First-principles data

## initially bare α-Al2O3(1-102), after replacing 4.1 O per nm² by S, reaction O(surface) + H2S(g) → S(surface) + H2O(g), in-plane supercell area: 1.22 nm2
RPBE//r2SCAN+rVV10 results
remark: not checked against measurements
mean energy change of the reaction on going from zero to this coverage: 0.67 eV
mean energy of reaction for raising the coverage from 1.6 per nm² to this value: 0.70 eV